Calculated properties

Formula, Space group, System, Method, Remark, Defect formation energy [eV]
Au12Cu3Zn, P4/mmm, "neutral V_{Au} center (site 4 of 5), 32-atom cell, from the pure elements", DFT-r2SCAN, -, 0.66
CoAl2, P4/mmm, "neutral Al-on-Co antisite, 24-atom cell, Al-rich", DFT-HSE06, doubtful: it includes the strain energy of another functional's geometry, 1.30
AlCuGa4O8, F-43m, "neutral V_{O} center (next to 1 Al and 3 Ga), 28-atom cell, from the pure elements", DFT-HSE06, doubtful: it includes the strain energy of another functional's geometry, 5.93
IrPt2Sc4Zn, R-3m, "neutral Sc_{Pt} center, 32-atom cell, from the pure elements", DFT-PBEsol, -, 3.10
Au4In3Sb2Sn3, Cm, "neutral Sn_{In} center (site 3 of 3), 36-atom cell, from the pure elements", PET-MAD-S 1.6 (machine-learned potential), doubtful, 0.36
I4RbTl3, Cmmm, "neutral O_{i} center, 32-atom cell, from the pure elements", DFT-PBEsol, -, 0.34
Sc3Zr, C2/m, "neutral Zr vacancy, 32-atom cell, Sc-rich", PET-OMat-S (machine-learned potential), -, 1.59
Ga2Al3PAs4, Imm2, "neutral Ga vacancy (next to 4 As), 30-atom cell, from the pure elements", r²SCAN+D3(BJ), -, 4.30